1. Ga$_{4}$ON$_{3}$ (P$\bar{4}$3m, cubic): r2SCAN meta-GGA shear modulus 74 GPa, elastic modulus 193 GPa